DFT results

crystal & space group & case & functional & result \\
\hline
CuCoNiO4 & Imma & N substituting for O (next to 1 Co, 1 Cu and 2 Ni), 1 in 16 & vdW-DF-cx & total spin magnetic moment of the cell 0.974 μ_B; maximum site-projected spin moment 0.209 μ_B \\
Pd3In & Pm-3m, cubic & - & PBEsol+DMFT & largest screened d-shell local moment in the paramagnetic phase 0.030 μ_B; largest instantaneous d-shell magnetic moment 0.672 μ_B \\
alpha-TeO2 & P4_12_12, tetragonal & Ir(Te) defect, 1 in 8 & DFT-LDA & total spin magnetic moment of the cell 1 μ_B; maximum site-projected spin moment 0.551 μ_B \\
FeCo2Si2 & Pmma, orthorhombic & - & DFT (PBEsol) & density ρ 6.706 g cm⁻³; average nearest-neighbour interatomic distance 2.324 Å; unit-cell parameter a 4.798 Å; b-axis length 3.668 Å; unit-cell parameter c 6.468 Å; average distance from Si to its 6 nearest neighbors 2.348 Å \\